First-principles data

A two-dimensional structure of GeBiSbTe4 was studied in PBEsol (remark: doubtful), where its CBM depth below vacuum equals 4.8 eV.
A two-dimensional structure of ordered SnSe0.25S1.75 was studied in rVV10 (remark: doubtful), where its CBM depth below vacuum equals 5.5 eV.